At the r2SCAN on r2SCAN+rVV10 geometries level, a surface Hf atom (bonded to 4 O and 2 F, and to N of the adsorbate; 0.9 Å below the adsorbate-free surface's top heavy atom; one of 2 alike) beside intact adsorbed Hf(NMe2)4 on fluorinated m-HfO2(001) with 7.6 bridging F/nm² (coverage 0.95 per nm²) (remark: one of several forms of this termination; the surface is metastable, as it has a lower form) shows a Bader charge on Hf in the ground state of 2.65 e, a Bader atomic charge q(Hf) in the core-hole final state, hole charge counted of 2.78 e and a range of initial-state Hf 4f7/2 core-level shifts among like atoms (max − min) of 0.28 eV.